{"compound": "monoclinic HfO2", "space_group": "No. 14", "system": "point defect Fe_{Hf}, defect charge -2, spin magnetic moment 4 μ_B", "method": "r2SCAN + T-matrix", "remark": "not checked against measurements; the defect's scattering is probably a little low; a charged defect's resonance can depend on the cell's size; leaves out scattering by the defect's spin or reorientation; the host's anharmonic force constants fit less well than usual", "lowest resonant phonon-scattering frequency (sharp or broad, from the scattering phase shifts) [THz]": 7.4}
{"compound": "β-Si3N4(0001) with F and NH coverages of 6.0 and 6.0 nm⁻²", "system": "etch step (*N)2SiF2 + CHF3(g) → (*N)SiF3 + *N(CHF2) (CHF3 breaking the Si-N back bond; once the site has reacted with 1 HF; the site also has a dative bond to *NH2), 1.50 nm² supercell", "method": "RPBE//r2SCAN+rVV10", "remark": "r2SCAN+rVV10 missed its lab check on barriers", "activation barrier (from the adsorbed state) [eV]": 3.08, "transition-state energy (relative to the separated reactants) [eV]": 3.20, "reverse barrier [eV]": 1.57, "overall barrier (largest rise from any state to a later one) [eV]": 3.20}
{"compound": "Co/Ru(0001) (single adatom, 1.5% biaxial compression)", "method": "transition-state theory on r2SCAN+rVV10", "remark": "not checked against measurements; only a scale, as the barrier is under 3 kT", "rate per path of hopping in the easiest direction (400 °C) [s⁻¹]": 1.5e+11}
{"compound": "alpha-quartz GeO2", "space_group": "No. 152", "system": "Al_{Ge}-Y_{Ge}, charge -1, spin 1/2, about C1 symmetry, nucleus: O with 1 Ge at 1.71 Å and 1 Al at 1.72 Å, 2.62 Å from the atom with the most spin", "method": "HSE06", "isotropic ¹⁷O hyperfine coupling a [MHz]": -9.19, "axial ¹⁷O hyperfine coupling b (A∥ = a + 2b) [MHz]": -10.7, "quadrupole coupling eQVzz/h of ¹⁷O [MHz]": -5.56, "field-gradient asymmetry η": 0.15, "net spin on the atom (in its Voronoi cell) [electrons]": 0.059, "net s spin on the atom (in its PAW sphere) [electrons]": 0.002}
{"compound": "Si0.5Ge0.5(100) dimer row with OH on Si and H on Ge in every dimer, alternating side to side", "system": "band of the bend of GeH bonded to three Si (2 modes per cell) at the reacting site before the step O-H* + HfCl4 → O-HfCl3* + HCl, 1.2 nm² supercell", "method": "r2SCAN+rVV10", "remark": "not checked against measurements; one random arrangement of the alloy", "infrared intensity (per cell, field normal to the surface) [km/mol]": 0.8}
{"compound": "ZrN", "space_group": "No. 225", "system": "hafnium impurity atoms dissolved, element-rich limits at μ_i = μ_i(pure element) or where a vacancy formation energy reaches zero, other compounds neglected", "method": "optB86b-vdW on r2SCAN geometries", "remark": "the same calculation in r2SCAN missed its lab check", "equilibrium activation energy of diffusion by Zr vacancies, from its most stable site (Zr-rich) [eV]": 7.35, "equilibrium activation energy of diffusion by Zr vacancies, from its most stable site (N-rich) [eV]": 4.53}
{"compound": "aqueous HF/acetic acid etch step that breaks the Si-Ge bond of the SiGe model cluster SiH2(GeH3)-GeH3", "system": "explicit solvation by 3 extra waters, 1 molar etchant in preassociated form, associative channel", "method": "ωB97M-V/SMD//B3LYP-D4", "remark": "this method missed its lab check", "Gibbs energy of the reactant complex relative to the separated reactants (25 °C) [kJ/mol]": 30.1}
{"compound": "CH3CHOH adsorbed on Ir(111) precovered with 3.1 acac per nm²", "system": "1.61 nm² cell, acac: acetylacetonate", "method": "rev-vdW-DF2", "remark": "this method missed its lab check on clean surfaces; the layer rearranges into a higher form than its reference, and a lower one may exist; the layer has a lower arrangement that the search missed; the search may have missed a lower arrangement of the layer", "formation energy (against CH4(g), H2O(g) and H2(g)) [eV]": 1.89}
{"compound": "MoO2Cl2 on the pristine TiO2-terminated (001) surface of tetragonal SrTiO3", "system": "coverage 0.83 per nm², reacted: split into MoO2 (on O and Ti) and 2 × Cl (on Ti), 2 Mo-Cl bonds opened", "method": "RPBE-D3//r2SCAN+rVV10", "remark": "not checked against measurements; the real surface's reconstruction is left out; other products may be lower", "reactive adsorption energy from the gas (negative if exothermic) [eV]": -3.17}
{"compound": "amorphous InGaZnO_x (In/Ga/Zn molar ratio 2/1/3)", "system": "O atom (bonded to 2 In and 1 Ga; 3.76 Å from the defect) at interstitial H (charge +1; as a hydroxyl; nearest metals Ga at 2.4 Å, Zn at 2.6 Å, Zn at 2.7 Å, In at 2.7 Å and Ga at 3.0 Å)", "method": "r2SCAN", "remark": "not checked against measurements; a learned potential made the glass; without the cell's charged background, about 0.2 eV higher per unit of positive charge; with the core hole its sign may differ", "initial-state O 1s binding-energy shift (relative to its element's mean in the defect-free film) [eV]": -0.26, "initial-state O 1s binding-energy shift (relative to the same atom without the defect) [eV]": 0.13}
{"compound": "gas-phase dissociation PCl2(OtBu) → PCl2 + OtBu", "method": "CCSD(T)//ωB97X-D3(BJ)", "remark": "not checked against measurements", "bond dissociation energy at 0 K [eV]": 3.76}
{"compound": "AlN", "system": "Ca_{Al}-Zn_{Al}, charge +1, spin 3/2, about Cs symmetry, nucleus: Al with 4 N at 1.86 to 1.90 Å, 1.9 Å from the atom with the most spin, mean of 2 alike, the higher in isotropic coupling's size of 2 such", "method": "PBEsol on HSE06 geometries", "remark": "a state with opposed spins is lower; the ground state is unsure", "quadrupole coupling eQVzz/h of ²⁷Al [MHz]": 4.53, "net spin on the atom (in its Voronoi cell) [electrons]": -0.001}
{"compound": "zircon-type ZrSiO4", "system": "F_{O}-V_{Zr}, charge 0, spin 1/2, about C1 symmetry, nucleus: Si with 4 O at 1.60 to 1.69 Å, 1.69 Å from the atom with the most spin", "method": "HSE06", "remark": "this charge is never the stable one; the isotropic part lacks core polarization", "principal ²⁹Si hyperfine value (smallest in size) [MHz]": 30.9, "principal ²⁹Si hyperfine value (middle in size) [MHz]": 33.5, "principal ²⁹Si hyperfine value (largest in size) [MHz]": 34.4}
{"compound": "gaseous Zn(dmp)2", "system": "name: bis(3-dimethylaminopropyl)zinc", "method": "B2GP-PLYP-D3(BJ)//ωB97X-D3(BJ)", "remark": "not checked against measurements", "vertical ionization energy [eV]": 7.35, "adiabatic ionization energy [eV]": 6.44}
{"compound": "C_O-F complex near the a-Al2O3/a-InGaZnO4 interface", "system": "1.2 Å deep in a-InGaZnO4, measured from interface 1", "method": "HISS", "remark": "one site in one model; includes a wider rearrangement of the stack; not checked against measurements", "binding energy (positive if bound) relative to a free F atom (charge +4 before and after) [eV]": 2.14}
{"compound": "the gas-phase dissociative ionization e⁻ + Hf(NMe2)3(NSi2H6) → Hf(NMe2)2(NSi2H6)⁺ (rearranged) + NMe2 + 2 e⁻", "method": "r2SCAN-D4//ωB97X-D3(BJ)", "remark": "not checked against measurements", "thermochemical threshold energy at 0 K [eV]": 8.91}
{"compound": "Al substituting for Si at the coincidence interface of tetragonal MoSi2(110) with Ti(0001)", "system": "substitutional Si site, distance to interface 1.0 Å, area per solute atom 0.71 nm², surface unit cell ratio 4:9, rotation angle 0.1°, Ti strain 2.8% and 2.5%", "method": "r2SCAN", "remark": "not checked against measurements; an idealized interface, with no sites tried inside the Ti; a lower structure may exist", "segregation energy from a substitutional site in bulk MoSi2 (negative if bound) [eV]": 0.29}
{"compound": "gas-phase Pt(OH)(N,N'-dimethylacetamidinato) → Pt(OH) + N,N'-dimethylacetamidinato", "system": "Me-amd: N,N'-dimethylacetamidinato", "method": "ωB97M-V//ωB97X-D3(BJ)", "remark": "not checked against measurements", "bond dissociation energy at 0 K [eV]": 3.78}
{"compound": "BCl3 + HBr → BBrCl2 + HCl (gas-phase protonolysis)", "method": "transition-state theory with Eckart tunneling on CCSD(T)//ωB97X-D3(BJ)", "remark": "the same calculation in ωB97M-V missed its lab check on rates; its basis overbinds saddles with such heavy atoms, so the barrier is probably too low", "log10 of the rate constant in cm³ molecule⁻¹ s⁻¹ (100 °C, high-pressure limit)": -27.0, "log10 of the rate constant in cm³ molecule⁻¹ s⁻¹ (200 °C, high-pressure limit)": -24.0, "log10 of the rate constant in cm³ molecule⁻¹ s⁻¹ (300 °C, high-pressure limit)": -22.0, "log10 of the rate constant in cm³ molecule⁻¹ s⁻¹ (400 °C, high-pressure limit)": -20.5}
{"compound": "all-amorphous SiO2-on-InGaZnO4 stack", "system": "Ga atom (bonded to 4 O at 1.81 to 1.89 Å; 2.2 Å from the defect's centre; 4.4 Å into the amorphous InGaZnO4 from the interface) at a Ga vacancy with added 2 H (charge -1; 2.4 Å into the amorphous InGaZnO4 from the interface) in a stack", "method": "r2SCAN ΔSCF on HSE06 geometries", "remark": "atoms' shifts narrowly missed their lab check; one small model of the interface; includes a wider rearrangement of the stack; atoms move off their sites", "core-level Ga 2p binding-energy shift (relative to the mean line inside the amorphous InGaZnO4 without the defect) [eV]": -0.03}
{"compound": "TaAl3", "space_group": "No. 139", "system": "D0₂₂, uniaxial tension along [100], other stresses relaxed", "method": "r2SCAN", "remark": "past the first instability in r2SCAN", "transverse strain (along [010], at 13.8% tensile strain) [%]": -5.3, "transverse strain (along [010], at 14.6% tensile strain) [%]": -5.9, "transverse strain (along [010], at 15% tensile strain) [%]": -6.3, "transverse strain (along [010], at 15.6% tensile strain) [%]": -7.0, "transverse strain (along [010], at 16.2% tensile strain) [%]": -8.8, "transverse strain (along [010], at 17.5% tensile strain) [%]": -19.2}
{"compound": "amorphous InGaZnO_x (In/Ga/Zn molar ratio 1/4/1)", "system": "O atom (bonded to 1 In and 2 Ga; 2.98 Å from the defect) at an O vacancy holding one H (charge +1; as H on metal; the missing O was bonded to 1 In, 1 Ga and 1 Zn; nearest metals Ga at 1.9 Å, In at 2.2 Å, Zn at 2.2 Å, Ga at 3.4 Å and Ga at 3.6 Å)", "method": "HSE06 on r2SCAN geometries", "remark": "such values missed their lab check; a learned potential made the glass", "quadrupole coupling C_Q of ¹⁷O [MHz]": 5.43}
{"compound": "vapor-phase conversion of NbH2F3 and SiH4 into NbH3F2 and SiH3F by exchange of ligands", "method": "CCSD(T)//ωB97X-D3(BJ)", "remark": "not checked against measurements; its basis overbinds saddles with such heavy atoms, so the barrier is probably too low", "activation enthalpy at 298 K (from separated reactants, singlet path) [kJ/mol]": 32.0}
{"compound": "bare monoclinic ZrO2(-111)", "system": "F atom (bonded to C, and to Zr of the surface; F-C 1.49 Å, F-surface Zr 2.51 Å) of intact adsorbed hexafluorobutadiene, coverage 0.75 per nm²", "method": "PBEsol ΔSCF on r2SCAN+rVV10 geometries", "remark": "not checked against measurements; at best metastable, as a reacted form is lower", "core-level F 1s binding-energy shift (relative to F bonded to C in gaseous C4F6, 1.35 Å from its heavy neighbour) [eV]": -3.01}
{"compound": "diamond-cubic Ge", "space_group": "Fd-3m", "system": "vacancy of Ge next to interstitial H, at the measured lattice, charge -2, spin 1/2, about Cs symmetry, nucleus: Ge with 4 Ge at 2.45 to 2.46 Å, 4.31 Å from the atom with the most spin, mean of 2 alike", "method": "HSE06", "remark": "probably depends on the cell's size; sensitive to the k-mesh; the isotropic part lacks core polarization", "isotropic ⁷³Ge hyperfine coupling a [MHz]": -4.01, "axial ⁷³Ge hyperfine coupling b (A∥ = a + 2b) [MHz]": -1.05}
{"compound": "non-crystalline Ga2O3", "system": "Ga atom (neighbours O at 1.81, 1.92, 1.97 and 2.05 Å; H at 1.70 Å; nearest metal Ga at 3.01 Å; 1.7 Å from the defect) at an O vacancy holding one H (charge 0; as H on metal; the missing O was bonded to 3 Ga; nearest metals Ga at 1.9 Å, Ga at 2.2 Å, Ga at 2.3 Å, Ga at 3.0 Å and Ga at 3.5 Å)", "method": "HSE06 on r2SCAN geometries", "remark": "not checked against measurements; a learned potential made the glass; this method's Ga and In couplings were 30 to 70% too small in two measured radicals; the isotropic part lacks core polarization; this form is never the stable one in HSE06", "isotropic ⁶⁹Ga hyperfine coupling [MHz]": 194, "principal ⁶⁹Ga hyperfine value (smallest in size) [MHz]": 186, "principal ⁶⁹Ga hyperfine value (middle in size) [MHz]": 186, "principal ⁶⁹Ga hyperfine value (largest in size) [MHz]": 210}
{"compound": "the gas-phase ligand exchange RuH(O)F3 + AlH3 → RuH2(O)F2 + AlH2F", "method": "ωB97M-V//ωB97X-D3(BJ)", "remark": "not checked against measurements; a species has a lower, rearranged form", "reaction enthalpy at 298 K [kJ/mol]": -231.9, "Gibbs energy of reaction at 100 °C and 1 bar [kJ/mol]": -238.3, "Gibbs energy of reaction at 200 °C and 1 bar [kJ/mol]": -240.0, "Gibbs energy of reaction at 300 °C and 1 bar [kJ/mol]": -241.7, "Gibbs energy of reaction at 400 °C and 1 bar [kJ/mol]": -243.4}
{"compound": "amorphous In-Ga oxide (In:Ga = 1:1)", "system": "O atom (bonded to 3 In; 3.34 Å from the defect) at interstitial H (charge -1; as H on metal; nearest metals Ga at 1.5 Å, In at 2.3 Å, Ga at 3.2 Å, In at 3.3 Å and Ga at 3.3 Å)", "method": "LAK on r2SCAN geometries", "remark": "such values missed their lab check; a learned potential made the glass; usually not the lowest form at this charge", "quadrupole coupling C_Q of ¹⁷O [MHz]": 5.50}
{"compound": "HfC", "space_group": "No. 225", "system": "point defect Al_{Hf}", "method": "r2SCAN", "remark": "not checked against measurements", "solution energy (against bulk Al and bulk Hf) [eV]": 4.11}
{"compound": "clean anatase-TiO2(101) slab", "system": "Ti atom (in C9H21O3Ti; bonded to 3 O, and to 2 O of the surface) of the adsorbed product of the step Ti(OiPr)4 → Ti(OiPr)3* + OiPr*, 0.86 nm⁻² coverage", "method": "HSE06 ΔSCF on r2SCAN+rVV10 geometries", "remark": "its lab check passed, but had no case like this; the product may have lower forms; less sure for a transition metal in a compound", "core-level Ti 2p3/2 binding-energy shift (relative to the substrate's own line) [eV]": -0.10}
{"compound": "hafnon (HfSiO4)", "system": "point defect K_{Hf}", "method": "DD-RSH-CAM", "remark": "this charge state isn't settled", "distance from the K atom to its nearest neighbour, O (charge +1) [Å]": 2.26, "displacement of the K atom from the lattice site (charge +1) [Å]": 0.18, "distance from the K atom to its nearest neighbour, O (charge -1) [Å]": 2.29, "displacement of the K atom from the lattice site (charge -1) [Å]": 0.20, "distance from the K atom to its nearest neighbour, O (charge -2) [Å]": 2.33, "displacement of the K atom from the lattice site (charge -2) [Å]": 0.04}
{"compound": "alpha-Al2O3", "space_group": "No. 167", "system": "Ge_{Al}-V_{O}, total magnetization (μB): 0 for q = +3, 1 for q = +2, metastable minimum for q = +2", "method": "HISS", "remark": "one charge is never the lowest (negative U); the pair isn't bound at some charges; such values missed their lab check", "vertical emission energy if radiative (electron capture at charge +3) [eV]": 4.19, "vertical photoionization energy (electron release from charge +2) [eV]": 7.63, "vertical emission energy if radiative (hole capture at charge +2) [eV]": 1.81, "vertical photoionization energy (hole release from charge +3) [eV]": 5.25}